evGW@r2SCAN predicts that Sr3MoO6 (C2/m) (at 20 GPa) has a calculated E$_g$ of 4.6 eV. GGA-PBEsol predicts that tetragonal MgB$_2$Te$_4$ (I4/m, tetragonal) has a calculated E$_g$ of 0.0 eV.